When rubidium lithium tungsten oxide (RbLiWO4) [I-4, #82] (-3.6% uniaxial deformation along [001]) is calculated with HSE06, the lowest q = 0 optical phonon frequency ν_opt (minus sign if imaginary) is 74.80 1/cm.
When Sr2GeSiN4 [I-4] is calculated with r2SCAN+D3(BJ), the lowest q = 0 optical phonon frequency ν_opt (minus sign if imaginary) is 135.8 1/cm, the average ε_∞ is 4.984, the direction-averaged n(0) is 2.232 and the signed birefringence (n_ε − n_ω) is -0.092.